As measured, bulk InSn (phase not stated) has a band gap of 0 eV (a metal, no gap). At the DFT-HSE06 level, the (001) surface of InSn in Pmmn (6.7 Å film) shows a calculated electronic band gap of 0.00 eV.
According to DFT-HSE06, the (11-20) surface of Pt7Ni2 in P-31m (7.1 Å film) has a calculated electronic band gap of 0.00 eV.